Crystal & Space group & Functional & Remark & ΔH$_f$ [eV/atom] & experiment \\
\hline
K$_2$SnH$_6$ & Fm-3m, #225 & RPA@r2SCAN & - & -0.02 & - \\
alpha-anhydrous magnesium sulfate & - & DFT (LDA) & doubtful: it includes the strain energy of another functional's geometry & -2.33 & formation enthalpy = -1284.9 kJ/mol (298 K) \\